We ran DFT (PBE) on tetragonal Ta2NbSi [#82] and found that its ρ is 11.72 g/cm³, its E_hull (compound itself excluded from the hull) is 24 meV atom⁻¹, its energy of cohesion is 7.38 eV per atom and its electronic DOS g(EF) is 0.67 per eV per atom.
When trigonal PrRuTcO6 [#149] is calculated with DFT (r2SCAN), the ρ is 6.02 g/cm³ and the E_hull (compound itself excluded from the hull) is 19 meV atom⁻¹.
We ran DFT (r2SCAN) on monoclinic NaVH4 [#11] and found that its ρ is 2.71 g/cm³, its E_hull (compound itself excluded from the hull) is 87 meV atom⁻¹, its energy of cohesion is 2.67 eV per atom and its electronic DOS g(EF) is 0.06 per eV per atom.
When ErH3 [Fm-3m] is calculated with DFT (r2SCAN), the ρ is 8.71 g/cm³, the E_hull (compound itself excluded from the hull) is 94 meV atom⁻¹ and the electronic DOS g(EF) is 0.07 per eV per atom. Experimentally, ErH3 (hexagonal, P-3c1) has a density of 7.6 g/cm³ (approximate).
When triclinic ferrous molybdate [#2] is calculated with r²SCAN+U, the ρ is 5.33 g/cm³ and the E_hull (compound itself excluded from the hull) is 1 meV atom⁻¹. In experiments on FeMoO4 (β (MnMoO4 type, monoclinic), C2/m), the density is 4.368 g/cm³ (X-ray density).
We ran DFT (r2SCAN) on tetragonal Na2TcF6 [#136] and found that its ρ is 3.41 g/cm³ and its energy of cohesion is 4.32 eV per atom.
We ran r²SCAN+rVV10 on orthorhombic rhodium(III) oxide hydroxide [#19] (without spin polarization) and found that its ρ is 6.95 g/cm³ and its energy of cohesion is 4.53 eV per atom.
When orthorhombic RbBaBr3 [#62] is calculated with r²SCAN+rVV10, the ρ is 3.72 g/cm³ and the energy of cohesion is 3.76 eV per atom.
When triclinic KBS2O8 [#1] is calculated with DFT (r2SCAN), the ρ is 2.55 g/cm³ and the energy of cohesion is 4.69 eV per atom.
We ran DFT (r2SCAN) on Ba3Er4O9 [P3] and found that its ρ is 7.50 g/cm³ and its E_hull (compound itself excluded from the hull) is 101 meV atom⁻¹.
We ran DFT (r2SCAN) on tetragonal V2Ru4BeAs [#123] and found that its ρ is 9.60 g/cm³, its energy of cohesion is 5.55 eV per atom and its electronic DOS g(EF) is 0.12 per eV per atom.
When CaSnGeF6 [Cc] is calculated with DFT (PBE), the ρ is 2.33 g/cm³, the E_hull (compound itself excluded from the hull) is 21 meV atom⁻¹ and the energy of cohesion is 4.50 eV per atom.
We ran DFT (r2SCAN) on KReCl5 [C2/c] and found that its ρ is 3.29 g/cm³, its E_hull (compound itself excluded from the hull) is 89 meV atom⁻¹ and its energy of cohesion is 3.35 eV per atom.
When tetragonal CoZnGe [#129] is calculated with DFT (r2SCAN), the ρ is 7.96 g/cm³, the energy of cohesion is 3.40 eV per atom and the electronic DOS g(EF) is 0.43 per eV per atom.
When rock salt thallium monoiodide is calculated with DFT (PBE), the ρ is 6.08 g/cm³, the E_hull (compound itself excluded from the hull) is -303 meV atom⁻¹ and the energy of cohesion is 2.34 eV per atom. Experimentally, TlI (Cmcm) has a cohesive energy of 425 kJ/mol (heats of formation). Experimentally, TlI (phase not stated) has a density of 7.1 g/cm³ (one of two forms listed, form not named).
We ran r²SCAN+U on hexagonal rubidium trichloromanganate [#194] and found that its ρ is 3.01 g/cm³ and its E_hull (compound itself excluded from the hull) is -2 meV atom⁻¹. Experiment gives RbMnCl3 (hexagonal, hexagonal BaTiO3 type, P63/mmc) a density of 3.1 g/cm³ (immersion).